[r2SCAN] RbYS2 (No. 164), constrained to the RbScS2 lattice: mean distance to the nearest neighbour = 2.826 Å, mean distance from the Y site to its 6 nearest neighbours = 2.698 Å
[r2SCAN] PbGe3Si (No. 44), constrained to the SnGe3Si lattice: mean distance to the nearest neighbour = 2.475 Å, mean distance from the Pb site to its 4 nearest neighbours = 2.640 Å